Relaxed structures from a DFT study of atomic H adsorbed on Al-terminated RuAl(100) precovered with 3.1 (Cp) per nm²

They can include metastable forms and reference structures, such as a clean host or a free molecule. Learned potentials proposed many of the starting structures, and made any amorphous part.

A slab (Al72C25H26Ru54), relaxed in rev-vdW-DF2 with the first 72 atoms held:
177
Lattice="12.6974 0 0 0 12.6974 0 0 0 27.5" pbc="T T F"
Al 0 0 6
Al 4.233 0 6
Al 8.465 0 6
Al 2.116 2.116 6
Al 6.349 2.116 6
Al 10.581 2.116 6
Al 0 4.233 6
Al 4.233 4.233 6
Al 8.465 4.233 6
Al 2.116 6.349 6
Al 6.349 6.349 6
Al 10.581 6.349 6
Al 0 8.465 6
Al 4.233 8.465 6
Al 8.465 8.465 6
Al 2.116 10.581 6
Al 6.349 10.581 6
Al 10.581 10.581 6
Ru 2.116 0 7.496
Ru 6.349 0 7.496
Ru 10.581 0 7.496
Ru 0 2.116 7.496
Ru 4.233 2.116 7.496
Ru 8.465 2.116 7.496
Ru 2.116 4.233 7.496
Ru 6.349 4.233 7.496
Ru 10.581 4.233 7.496
Ru 0 6.349 7.496
Ru 4.233 6.349 7.496
Ru 8.465 6.349 7.496
Ru 2.116 8.465 7.496
Ru 6.349 8.465 7.496
Ru 10.581 8.465 7.496
Ru 0 10.581 7.496
Ru 4.233 10.581 7.496
Ru 8.465 10.581 7.496
Al 0 0 8.993
Al 4.233 0 8.993
Al 8.465 0 8.993
Al 2.116 2.116 8.993
Al 6.349 2.116 8.993
Al 10.581 2.116 8.993
Al 0 4.233 8.993
Al 4.233 4.233 8.993
Al 8.465 4.233 8.993
Al 2.116 6.349 8.993
Al 6.349 6.349 8.993
Al 10.581 6.349 8.993
Al 0 8.465 8.993
Al 4.233 8.465 8.993
Al 8.465 8.465 8.993
Al 2.116 10.581 8.993
Al 6.349 10.581 8.993
Al 10.581 10.581 8.993
Ru 2.116 0 10.489
Ru 6.349 0 10.489
Ru 10.581 0 10.489
Ru 0 2.116 10.489
Ru 4.233 2.116 10.489
Ru 8.465 2.116 10.489
Ru 2.116 4.233 10.489
Ru 6.349 4.233 10.489
Ru 10.581 4.233 10.489
Ru 0 6.349 10.489
Ru 4.233 6.349 10.489
Ru 8.465 6.349 10.489
Ru 2.116 8.465 10.489
Ru 6.349 8.465 10.489
Ru 10.581 8.465 10.489
Ru 0 10.581 10.489
Ru 4.233 10.581 10.489
Ru 8.465 10.581 10.489
Al 0.033 0.009 11.957
Al 4.252 0.019 11.994
Al 2.129 2.108 11.965
Al 6.35 2.099 12.001
Al 10.571 2.151 11.975
Al 4.237 4.226 11.972
Al 8.471 4.226 11.97
Al 12.676 4.243 11.969
Al 6.336 6.336 11.959
Al 10.598 6.332 11.978
Al 2.114 6.364 11.973
Al 4.229 8.434 11.962
Al 0.003 8.461 11.966
Al 8.467 8.484 11.959
Al 2.091 10.578 11.959
Al 6.371 10.608 11.987
Al 10.569 10.554 11.964
Al 8.431 12.693 11.988
Ru 10.604 0.007 13.384
Ru 4.218 10.56 13.399
Ru 8.477 2.115 13.524
Ru 12.672 2.13 13.494
Ru 6.339 4.213 13.538
Ru 2.094 4.255 13.465
Ru 12.679 6.337 13.539
Ru 8.479 6.368 13.454
Ru 2.143 8.459 13.53
Ru 6.346 8.475 13.479
Ru 10.564 8.459 13.511
Ru 12.688 10.613 13.504
Ru 2.104 12.681 13.529
Ru 6.372 -0.001 13.631
Ru 4.254 2.085 13.568
Ru 10.603 4.219 13.592
Ru 4.23 6.365 13.555
Ru 8.459 10.569 13.552
Al 2.101 2.132 14.737
Al 0.008 8.49 14.723
Al 4.191 4.224 14.782
Al 8.461 4.251 14.775
Al 6.387 6.359 14.763
Al 10.582 10.618 14.837
Al 8.599 0.004 14.936
Al 12.663 0.041 14.938
Al 0.038 4.22 14.929
Al 2.111 6.331 14.891
Al 10.521 6.351 14.916
Al 8.435 8.449 14.879
Al 4.266 8.502 14.948
Al 2.129 10.566 14.858
Al 10.586 2.069 15.01
Al 6.292 10.529 14.983
Al 4.197 12.603 14.958
Al 6.373 2.166 15.057
H 6.42 12.608 15.274
C 10.635 1.12 16.837
C 5.343 10.531 16.824
C 9.424 0.127 16.865
C 11.892 0.193 16.884
C 4.432 9.266 16.907
C 4.341 11.734 16.855
H 6.567 0.829 17.108
C 6.412 1.917 17.163
C 0.426 4.464 17.239
C 0.804 5.842 17.222
C 2.211 5.931 17.229
C 10.052 6.549 17.193
H 0.134 6.698 17.218
C 9.698 7.932 17.213
H 10.404 8.759 17.216
C 3.027 11.134 17.189
C 10.008 11.511 17.195
C 11.383 11.559 17.236
C 8.291 8.038 17.258
C 3.101 9.761 17.259
C 1.646 3.715 17.396
C 2.721 4.596 17.365
C 8.834 5.813 17.363
C 7.765 6.702 17.385
H 2.788 6.843 17.395
H 7.723 8.957 17.421
H 0.017 0.548 17.527
H 1.701 2.632 17.53
H 12.128 4.091 17.494
H 3.771 4.333 17.474
H 8.767 4.735 17.48
H 11.025 6.162 17.488
H 6.717 6.439 17.548
H 4.806 8.444 17.54
H 2.259 9.121 17.539
H 9.406 10.649 17.489
H 12.024 10.716 17.516
H 2.142 11.714 17.471
H 8.618 0.412 17.556
H 4.194 1.947 17.639
H 8.538 2.572 17.6
H 4.63 12.524 17.564
H 10.615 1.777 17.728
H 6.017 10.58 17.7
C 5.186 2.355 17.832
C 7.476 2.694 17.804
C 5.496 3.346 18.737
C 6.914 3.557 18.717
H 7.444 4.283 19.333
H 4.793 3.878 19.377

A slab (Al72C25H26Ru54), relaxed in rev-vdW-DF2 with the first 72 atoms held:
177
Lattice="12.6974 0 0 0 12.6974 0 0 0 27.5" pbc="T T F"
Al 0 0 6
Al 4.233 0 6
Al 8.465 0 6
Al 2.116 2.116 6
Al 6.349 2.116 6
Al 10.581 2.116 6
Al 0 4.233 6
Al 4.233 4.233 6
Al 8.465 4.233 6
Al 2.116 6.349 6
Al 6.349 6.349 6
Al 10.581 6.349 6
Al 0 8.465 6
Al 4.233 8.465 6
Al 8.465 8.465 6
Al 2.116 10.581 6
Al 6.349 10.581 6
Al 10.581 10.581 6
Ru 2.116 0 7.496
Ru 6.349 0 7.496
Ru 10.581 0 7.496
Ru 0 2.116 7.496
Ru 4.233 2.116 7.496
Ru 8.465 2.116 7.496
Ru 2.116 4.233 7.496
Ru 6.349 4.233 7.496
Ru 10.581 4.233 7.496
Ru 0 6.349 7.496
Ru 4.233 6.349 7.496
Ru 8.465 6.349 7.496
Ru 2.116 8.465 7.496
Ru 6.349 8.465 7.496
Ru 10.581 8.465 7.496
Ru 0 10.581 7.496
Ru 4.233 10.581 7.496
Ru 8.465 10.581 7.496
Al 0 0 8.993
Al 4.233 0 8.993
Al 8.465 0 8.993
Al 2.116 2.116 8.993
Al 6.349 2.116 8.993
Al 10.581 2.116 8.993
Al 0 4.233 8.993
Al 4.233 4.233 8.993
Al 8.465 4.233 8.993
Al 2.116 6.349 8.993
Al 6.349 6.349 8.993
Al 10.581 6.349 8.993
Al 0 8.465 8.993
Al 4.233 8.465 8.993
Al 8.465 8.465 8.993
Al 2.116 10.581 8.993
Al 6.349 10.581 8.993
Al 10.581 10.581 8.993
Ru 2.116 0 10.489
Ru 6.349 0 10.489
Ru 10.581 0 10.489
Ru 0 2.116 10.489
Ru 4.233 2.116 10.489
Ru 8.465 2.116 10.489
Ru 2.116 4.233 10.489
Ru 6.349 4.233 10.489
Ru 10.581 4.233 10.489
Ru 0 6.349 10.489
Ru 4.233 6.349 10.489
Ru 8.465 6.349 10.489
Ru 2.116 8.465 10.489
Ru 6.349 8.465 10.489
Ru 10.581 8.465 10.489
Ru 0 10.581 10.489
Ru 4.233 10.581 10.489
Ru 8.465 10.581 10.489
Al 8.482 0.003 11.963
Al 12.69 -0.001 11.958
Al 2.122 2.111 11.957
Al 6.354 2.127 11.957
Al 10.569 2.113 11.97
Al 0.001 4.25 11.963
Al 4.226 4.22 11.952
Al 8.468 4.232 11.967
Al 10.578 6.33 11.966
Al 2.104 6.358 11.964
Al 6.36 6.367 11.974
Al 0.012 8.454 11.957
Al 4.245 8.488 11.985
Al 8.437 8.459 11.967
Al 2.142 10.579 11.989
Al 6.325 10.553 11.982
Al 10.589 10.6 11.952
Al 4.223 12.686 11.968
Ru 10.564 8.454 13.441
Ru 8.494 2.098 13.536
Ru 12.675 2.142 13.463
Ru 4.229 2.156 13.539
Ru 2.113 4.232 13.526
Ru 6.328 4.234 13.512
Ru 10.599 4.24 13.532
Ru 4.252 6.314 13.46
Ru 8.437 6.361 13.529
Ru 0.013 10.585 13.504
Ru 8.481 10.575 13.489
Ru 2.118 12.68 13.538
Ru 6.366 12.693 13.451
Ru 10.551 0.006 13.567
Ru 12.69 6.321 13.559
Ru 2.102 8.489 13.555
Ru 6.383 8.47 13.622
Ru 4.221 10.58 13.699
Al 12.683 0.042 14.741
Al 8.461 4.229 14.726
Al 4.275 0.085 14.774
Al 2.072 2.103 14.757
Al 6.371 2.075 14.764
Al 2.145 6.358 14.759
Al 10.554 6.395 14.831
Al 4.232 8.354 14.779
Al 12.639 8.455 14.761
Al 10.592 10.544 14.759
Al 10.626 2.124 14.917
Al 0.017 4.19 14.904
Al 4.211 4.271 14.9
Al 6.311 6.336 14.925
Al 8.54 8.471 14.93
Al 6.439 10.645 14.851
Al 8.418 12.681 14.916
Al 2.054 10.597 15.036
H 4.209 10.569 15.366
H 0.638 10.678 16.912
C 1.723 10.638 17.114
C 8.045 12.558 17.142
C 11.046 2.215 17.249
C 11.367 3.602 17.243
H 6.207 3.907 17.206
H 10.645 4.412 17.214
C 5.522 4.75 17.237
C 5.9 6.125 17.241
C 9.688 7.005 17.249
C 9.017 8.283 17.173
C 7.183 11.398 17.221
C 0.075 3.744 17.307
C 4.114 4.667 17.31
H 9.181 6.042 17.285
H 7.53 10.371 17.306
C 7.2 0.997 17.391
C 10.025 9.275 17.433
C 5.869 11.833 17.429
H 9.106 12.531 17.404
C 5.877 0.558 17.525
C 12.28 1.505 17.462
H 10.052 1.824 17.475
H 7.557 2.02 17.514
C 0.624 2.426 17.484
H 3.546 3.751 17.478
H 0.612 4.676 17.49
C 3.617 6.005 17.485
H 6.904 6.476 17.485
C 4.695 6.884 17.457
C 11.055 7.234 17.469
H 1.964 8.425 17.536
H 7.966 8.403 17.452
H 12.371 0.429 17.624
H 11.817 6.472 17.616
H 4.642 7.964 17.602
C 11.263 8.64 17.57
H 9.839 10.34 17.576
H 4.998 11.196 17.562
H 2.064 0.114 17.662
H 5.008 1.184 17.729
H 1.677 2.205 17.664
H 2.574 6.274 17.657
H 12.21 9.122 17.809
C 2.216 9.448 17.811
C 2.263 11.765 17.879
C 3.032 9.841 18.848
C 3.047 11.281 18.899
H 3.576 9.182 19.525
H 3.614 11.877 19.613

A slab (Al72C25H26Ru54), relaxed in rev-vdW-DF2 with the first 72 atoms held:
177
Lattice="12.6974 0 0 0 12.6974 0 0 0 27.5" pbc="T T F"
Al 0 0 6
Al 4.233 0 6
Al 8.465 0 6
Al 2.116 2.116 6
Al 6.349 2.116 6
Al 10.581 2.116 6
Al 0 4.233 6
Al 4.233 4.233 6
Al 8.465 4.233 6
Al 2.116 6.349 6
Al 6.349 6.349 6
Al 10.581 6.349 6
Al 0 8.465 6
Al 4.233 8.465 6
Al 8.465 8.465 6
Al 2.116 10.581 6
Al 6.349 10.581 6
Al 10.581 10.581 6
Ru 2.116 0 7.496
Ru 6.349 0 7.496
Ru 10.581 0 7.496
Ru 0 2.116 7.496
Ru 4.233 2.116 7.496
Ru 8.465 2.116 7.496
Ru 2.116 4.233 7.496
Ru 6.349 4.233 7.496
Ru 10.581 4.233 7.496
Ru 0 6.349 7.496
Ru 4.233 6.349 7.496
Ru 8.465 6.349 7.496
Ru 2.116 8.465 7.496
Ru 6.349 8.465 7.496
Ru 10.581 8.465 7.496
Ru 0 10.581 7.496
Ru 4.233 10.581 7.496
Ru 8.465 10.581 7.496
Al 0 0 8.993
Al 4.233 0 8.993
Al 8.465 0 8.993
Al 2.116 2.116 8.993
Al 6.349 2.116 8.993
Al 10.581 2.116 8.993
Al 0 4.233 8.993
Al 4.233 4.233 8.993
Al 8.465 4.233 8.993
Al 2.116 6.349 8.993
Al 6.349 6.349 8.993
Al 10.581 6.349 8.993
Al 0 8.465 8.993
Al 4.233 8.465 8.993
Al 8.465 8.465 8.993
Al 2.116 10.581 8.993
Al 6.349 10.581 8.993
Al 10.581 10.581 8.993
Ru 2.116 0 10.489
Ru 6.349 0 10.489
Ru 10.581 0 10.489
Ru 0 2.116 10.489
Ru 4.233 2.116 10.489
Ru 8.465 2.116 10.489
Ru 2.116 4.233 10.489
Ru 6.349 4.233 10.489
Ru 10.581 4.233 10.489
Ru 0 6.349 10.489
Ru 4.233 6.349 10.489
Ru 8.465 6.349 10.489
Ru 2.116 8.465 10.489
Ru 6.349 8.465 10.489
Ru 10.581 8.465 10.489
Ru 0 10.581 10.489
Ru 4.233 10.581 10.489
Ru 8.465 10.581 10.489
Al 4.246 0.013 11.981
Al 12.687 0.01 11.966
Al 2.127 2.127 11.979
Al 6.322 2.105 11.976
Al 10.597 2.109 11.96
Al 0.01 4.231 11.98
Al 4.222 4.202 11.973
Al 8.471 4.253 11.96
Al 2.104 6.348 11.963
Al 10.575 6.343 11.961
Al 6.369 6.353 11.969
Al 0.011 8.459 11.96
Al 4.235 8.482 11.964
Al 8.449 8.464 11.972
Al 2.117 10.567 11.969
Al 6.351 10.579 11.995
Al 10.576 10.601 11.968
Al 8.46 12.675 11.971
Ru 8.451 2.108 13.431
Ru 4.249 6.34 13.432
Ru 6.347 4.226 13.509
Ru 10.606 4.237 13.523
Ru 0.004 6.325 13.537
Ru 6.377 8.471 13.532
Ru 10.56 8.49 13.451
Ru -0.001 10.582 13.526
Ru 4.237 10.579 13.522
Ru 8.455 10.59 13.54
Ru 2.136 12.682 13.466
Ru 6.321 12.678 13.537
Ru 4.267 2.123 13.605
Ru 12.687 2.148 13.555
Ru 2.104 4.229 13.563
Ru 8.436 6.352 13.56
Ru 2.112 8.485 13.552
Ru 10.578 12.671 13.553
Al 10.567 6.395 14.746
Al 0.038 0.013 14.764
Al 8.436 0.045 14.835
Al 2.123 2.083 14.789
Al 10.523 2.106 14.768
Al 8.473 4.191 14.764
Al 4.242 4.296 14.848
Al 2.162 6.359 14.777
Al 4.258 8.416 14.774
Al 12.65 8.452 14.762
Al 6.426 2.103 14.922
Al 6.298 6.351 14.911
Al 8.504 8.477 14.912
Al 10.579 10.539 14.897
Al 2.116 10.618 14.894
Al 4.196 12.682 14.928
Al 6.342 10.562 15.001
Al 0.025 4.249 15.052
H 6.323 10.534 16.644
H 11.245 4.361 16.893
C 6.922 1.948 17.148
C 12.322 4.305 17.123
C 5.933 6.273 17.116
C 7.607 0.675 17.212
C 5.091 5.104 17.234
C 8.973 8.57 17.237
C 9.3 9.955 17.227
H 4.059 10.272 17.203
H 8.564 10.753 17.216
C 3.366 11.109 17.218
H 7.112 12.399 17.235
C 3.761 12.481 17.222
H 5.45 4.082 17.321
C 5.07 7.409 17.324
C 10.707 10.089 17.274
C 1.958 11.043 17.289
C 2.566 0.556 17.433
C 8.972 0.925 17.432
H 5.869 2.054 17.429
C 7.916 2.953 17.415
C 3.769 5.522 17.415
H 6.993 6.27 17.387
C 10.204 7.852 17.434
H 5.419 8.44 17.422
C 11.253 8.768 17.443
H 4.772 0.108 17.476
C 9.162 2.334 17.547
C 3.755 6.949 17.469
H 7.976 8.195 17.475
H 1.376 10.136 17.458
H 11.25 11.017 17.458
C 1.475 12.389 17.457
H 9.745 0.171 17.572
H 2.523 1.636 17.581
H 12.527 2.091 17.552
H 7.716 4.013 17.577
H 2.907 4.875 17.562
H 10.293 6.777 17.605
H 12.304 8.542 17.631
H 0.437 12.67 17.643
H 12.694 6.475 17.663
H 2.876 7.567 17.656
H 10.1 2.827 17.799
C 0.096 3.111 17.825
C 0.179 5.426 17.884
C 0.917 3.495 18.861
C 0.955 4.934 18.906
H 1.451 2.829 19.54
H 1.531 5.524 19.619

A slab (Al72C25H26Ru54), relaxed in rev-vdW-DF2 with the first 72 atoms held:
177
Lattice="12.6974 0 0 0 12.6974 0 0 0 27.5" pbc="T T F"
Al 0 0 6
Al 4.233 0 6
Al 8.465 0 6
Al 2.116 2.116 6
Al 6.349 2.116 6
Al 10.581 2.116 6
Al 0 4.233 6
Al 4.233 4.233 6
Al 8.465 4.233 6
Al 2.116 6.349 6
Al 6.349 6.349 6
Al 10.581 6.349 6
Al 0 8.465 6
Al 4.233 8.465 6
Al 8.465 8.465 6
Al 2.116 10.581 6
Al 6.349 10.581 6
Al 10.581 10.581 6
Ru 2.116 0 7.496
Ru 6.349 0 7.496
Ru 10.581 0 7.496
Ru 0 2.116 7.496
Ru 4.233 2.116 7.496
Ru 8.465 2.116 7.496
Ru 2.116 4.233 7.496
Ru 6.349 4.233 7.496
Ru 10.581 4.233 7.496
Ru 0 6.349 7.496
Ru 4.233 6.349 7.496
Ru 8.465 6.349 7.496
Ru 2.116 8.465 7.496
Ru 6.349 8.465 7.496
Ru 10.581 8.465 7.496
Ru 0 10.581 7.496
Ru 4.233 10.581 7.496
Ru 8.465 10.581 7.496
Al 0 0 8.993
Al 4.233 0 8.993
Al 8.465 0 8.993
Al 2.116 2.116 8.993
Al 6.349 2.116 8.993
Al 10.581 2.116 8.993
Al 0 4.233 8.993
Al 4.233 4.233 8.993
Al 8.465 4.233 8.993
Al 2.116 6.349 8.993
Al 6.349 6.349 8.993
Al 10.581 6.349 8.993
Al 0 8.465 8.993
Al 4.233 8.465 8.993
Al 8.465 8.465 8.993
Al 2.116 10.581 8.993
Al 6.349 10.581 8.993
Al 10.581 10.581 8.993
Ru 2.116 0 10.489
Ru 6.349 0 10.489
Ru 10.581 0 10.489
Ru 0 2.116 10.489
Ru 4.233 2.116 10.489
Ru 8.465 2.116 10.489
Ru 2.116 4.233 10.489
Ru 6.349 4.233 10.489
Ru 10.581 4.233 10.489
Ru 0 6.349 10.489
Ru 4.233 6.349 10.489
Ru 8.465 6.349 10.489
Ru 2.116 8.465 10.489
Ru 6.349 8.465 10.489
Ru 10.581 8.465 10.489
Ru 0 10.581 10.489
Ru 4.233 10.581 10.489
Ru 8.465 10.581 10.489
Al 4.245 0.01 11.981
Al 12.687 0.009 11.966
Al 2.126 2.127 11.977
Al 6.322 2.107 11.975
Al 10.595 2.109 11.96
Al 0.008 4.232 11.98
Al 4.221 4.203 11.972
Al 8.47 4.254 11.961
Al 2.103 6.348 11.963
Al 10.575 6.343 11.961
Al 6.37 6.353 11.969
Al 0.012 8.459 11.961
Al 4.235 8.483 11.965
Al 8.449 8.464 11.973
Al 2.118 10.567 11.97
Al 6.351 10.58 11.995
Al 10.577 10.601 11.967
Al 8.46 12.676 11.97
Ru 8.448 2.11 13.433
Ru 4.249 6.344 13.43
Ru 10.562 8.491 13.449
Ru 6.347 4.227 13.51
Ru 10.604 4.237 13.523
Ru 0.004 6.324 13.541
Ru 6.377 8.472 13.531
Ru 0 10.581 13.525
Ru 4.239 10.576 13.526
Ru 8.456 10.591 13.539
Ru 2.136 12.681 13.465
Ru 6.321 12.68 13.536
Ru 4.264 2.12 13.599
Ru 12.687 2.147 13.55
Ru 2.1 4.228 13.562
Ru 8.435 6.351 13.562
Ru 2.113 8.485 13.555
Ru 10.577 12.671 13.554
Al 10.567 6.397 14.747
Al 0.038 0.012 14.762
Al 8.434 0.048 14.831
Al 2.122 2.082 14.789
Al 10.523 2.106 14.762
Al 8.471 4.19 14.773
Al 4.24 4.294 14.831
Al 2.163 6.358 14.776
Al 4.259 8.412 14.789
Al 12.65 8.452 14.765
Al 6.418 2.106 14.925
Al 6.296 6.351 14.911
Al 8.506 8.477 14.909
Al 10.581 10.539 14.896
Al 2.118 10.618 14.893
Al 4.197 12.68 14.928
Al 6.346 10.568 15
Al 0.021 4.248 15.055
H 6.334 10.548 16.643
H 11.223 4.395 16.877
C 6.869 1.974 17.139
C 12.292 4.281 17.124
C 5.925 6.321 17.118
C 7.576 0.714 17.224
C 8.993 8.567 17.239
C 9.325 9.951 17.231
H 4.043 10.258 17.204
H 8.593 10.753 17.226
C 3.361 11.104 17.216
H 7.1 12.428 17.243
C 3.774 12.472 17.212
C 5.012 5.21 17.265
C 5.135 7.515 17.295
C 10.733 10.08 17.273
C 1.953 11.058 17.3
C 2.59 0.562 17.428
H 5.812 2.068 17.412
C 7.843 2.999 17.41
H 5.306 4.167 17.376
C 3.719 5.714 17.432
H 6.983 6.263 17.389
C 10.223 7.844 17.426
H 5.545 8.525 17.371
C 11.276 8.756 17.434
H 4.79 0.084 17.467
C 8.932 0.989 17.457
H 12.387 2.043 17.462
C 3.793 7.14 17.452
H 7.998 8.192 17.481
H 1.359 10.159 17.469
H 11.279 11.007 17.454
C 1.488 12.409 17.463
H 9.718 0.249 17.608
H 2.561 1.644 17.573
C 9.097 2.402 17.565
H 7.621 4.056 17.563
H 2.818 5.125 17.59
H 10.309 6.769 17.595
H 2.955 7.815 17.628
H 12.326 8.524 17.616
H 0.456 0.007 17.655
H 10.024 2.912 17.819
C 12.694 3.038 17.782
H 0.054 6.408 17.764
C 0.185 5.342 17.94
C 0.82 3.339 18.845
C 0.923 4.771 18.95
H 1.311 2.622 19.502
H 1.51 5.304 19.698

A slab (Al72C25H25Ru54), relaxed in rev-vdW-DF2 with the first 72 atoms held:
176
Lattice="12.6974 0 0 0 12.6974 0 0 0 27.5" pbc="T T F"
Al 0 0 6
Al 4.233 0 6
Al 8.465 0 6
Al 2.116 2.116 6
Al 6.349 2.116 6
Al 10.581 2.116 6
Al 0 4.233 6
Al 4.233 4.233 6
Al 8.465 4.233 6
Al 2.116 6.349 6
Al 6.349 6.349 6
Al 10.581 6.349 6
Al 0 8.465 6
Al 4.233 8.465 6
Al 8.465 8.465 6
Al 2.116 10.581 6
Al 6.349 10.581 6
Al 10.581 10.581 6
Ru 2.116 0 7.496
Ru 6.349 0 7.496
Ru 10.581 0 7.496
Ru 0 2.116 7.496
Ru 4.233 2.116 7.496
Ru 8.465 2.116 7.496
Ru 2.116 4.233 7.496
Ru 6.349 4.233 7.496
Ru 10.581 4.233 7.496
Ru 0 6.349 7.496
Ru 4.233 6.349 7.496
Ru 8.465 6.349 7.496
Ru 2.116 8.465 7.496
Ru 6.349 8.465 7.496
Ru 10.581 8.465 7.496
Ru 0 10.581 7.496
Ru 4.233 10.581 7.496
Ru 8.465 10.581 7.496
Al 0 0 8.993
Al 4.233 0 8.993
Al 8.465 0 8.993
Al 2.116 2.116 8.993
Al 6.349 2.116 8.993
Al 10.581 2.116 8.993
Al 0 4.233 8.993
Al 4.233 4.233 8.993
Al 8.465 4.233 8.993
Al 2.116 6.349 8.993
Al 6.349 6.349 8.993
Al 10.581 6.349 8.993
Al 0 8.465 8.993
Al 4.233 8.465 8.993
Al 8.465 8.465 8.993
Al 2.116 10.581 8.993
Al 6.349 10.581 8.993
Al 10.581 10.581 8.993
Ru 2.116 0 10.489
Ru 6.349 0 10.489
Ru 10.581 0 10.489
Ru 0 2.116 10.489
Ru 4.233 2.116 10.489
Ru 8.465 2.116 10.489
Ru 2.116 4.233 10.489
Ru 6.349 4.233 10.489
Ru 10.581 4.233 10.489
Ru 0 6.349 10.489
Ru 4.233 6.349 10.489
Ru 8.465 6.349 10.489
Ru 2.116 8.465 10.489
Ru 6.349 8.465 10.489
Ru 10.581 8.465 10.489
Ru 0 10.581 10.489
Ru 4.233 10.581 10.489
Ru 8.465 10.581 10.489
Al 4.24 0.015 11.978
Al 12.688 0.009 11.967
Al 2.128 2.125 11.98
Al 6.323 2.114 11.97
Al 10.594 2.107 11.96
Al 0.01 4.231 11.978
Al 4.222 4.204 11.975
Al 8.47 4.252 11.961
Al 2.107 6.349 11.964
Al 6.368 6.348 11.966
Al 10.573 6.345 11.961
Al 0.009 8.46 11.961
Al 4.235 8.477 11.961
Al 8.451 8.461 11.971
Al 2.111 10.569 11.965
Al 6.351 10.579 11.969
Al 10.584 10.598 11.963
Al 8.462 12.679 11.967
Ru 8.449 2.105 13.442
Ru 4.251 6.341 13.444
Ru 6.321 0.011 13.53
Ru 6.346 4.225 13.51
Ru 10.606 4.236 13.52
Ru 0.004 6.324 13.535
Ru 6.377 8.446 13.539
Ru 10.559 8.489 13.463
Ru -0.001 10.582 13.527
Ru 4.212 10.579 13.516
Ru 8.484 10.588 13.531
Ru 2.136 12.681 13.48
Ru 4.267 2.122 13.616
Ru 12.687 2.146 13.55
Ru 2.104 4.23 13.559
Ru 8.435 6.354 13.569
Ru 2.114 8.486 13.56
Ru 10.575 12.67 13.561
Al 10.57 6.389 14.745
Al 6.346 10.577 14.728
Al 0.033 0.015 14.761
Al 8.439 0.046 14.833
Al 2.119 2.089 14.786
Al 10.527 2.108 14.764
Al 8.475 4.195 14.758
Al 4.238 4.293 14.848
Al 2.159 6.356 14.776
Al 4.252 8.414 14.774
Al 12.654 8.448 14.758
Al 6.425 2.123 14.932
Al 6.297 6.326 14.924
Al 8.51 8.472 14.918
Al 10.6 10.538 14.904
Al 2.096 10.617 14.903
Al 4.19 12.686 14.931
Al 0.025 4.247 15.046
H 11.244 4.323 16.889
C 12.321 4.287 17.121
C 5.934 6.239 17.14
C 6.905 1.932 17.175
C 5.095 5.066 17.235
C 8.936 8.567 17.249
C 9.262 9.953 17.243
H 4.104 10.251 17.199
H 8.542 10.764 17.216
C 3.416 11.092 17.233
C 3.791 12.469 17.241
C 7.574 0.653 17.25
H 5.457 4.045 17.297
C 10.667 10.09 17.305
C 2.009 11.004 17.311
H 7.065 12.388 17.287
C 7.917 2.922 17.433
C 3.771 5.476 17.426
H 6.994 6.233 17.412
C 5.066 7.364 17.378
H 4.794 0.123 17.488
C 2.584 0.524 17.465
C 8.942 0.878 17.466
H 5.855 2.055 17.455
H 12.568 2.076 17.547
C 3.753 6.901 17.513
C 10.168 7.852 17.46
H 7.942 8.18 17.477
H 5.405 8.393 17.504
C 11.213 8.771 17.481
H 1.445 10.086 17.478
H 11.207 11.021 17.488
C 1.509 12.341 17.492
H 9.703 0.115 17.613
H 2.527 1.605 17.607
C 9.154 2.285 17.566
H 7.735 3.988 17.573
H 2.91 4.823 17.556
H 10.257 6.777 17.622
H 12.654 6.463 17.661
H 2.871 7.512 17.709
H 12.265 8.546 17.661
H 0.465 12.606 17.669
H 10.102 2.765 17.803
C 0.118 3.101 17.82
C 0.158 5.417 17.882
C 0.933 3.5 18.857
C 0.944 4.938 18.903
H 1.48 2.844 19.535
H 1.511 5.539 19.615
